First-principles data

formula	theory	change in zero-point energy upon adsorption [eV]	net charge of the adsorbed species by Bader analysis [e]	ΔΦ upon adsorption (1 adsorbate per 1.16 nm²) [eV]	largest harmonic frequency of the adsorbed species [cm^-1]
SiCl4 adsorbed on the Rh(100) surface	rev-vdW-DF2	0.01	0.01	-0.73	592